DFT results

## Li2MnSe4Sn (No. 7)
derived from displacements and Berry phases for the dielectric response (r²SCAN) results
mean wavenumber of the polar vibrational modes: 196 cm-1

## MnNiO6Sc2 (No. 14)
derived from displacements and Berry phases for the dielectric response (r²SCAN+U) results
mean wavenumber of the polar vibrational modes: 238 cm-1